DFT results

r2SCAN+rVV10 gives the band of the Si-F stretch of F bonded to Si (the lower in wavenumber of 2 such; 4 modes per cell) on amorphous Si3N4 with 4.3 F and 4.3 NH per nm² (1.2 nm² cell) (remark: one small patch, and a learned potential made the glass; less sure, as it couples to atoms that were held) a share of the named motion in the band of 73 %.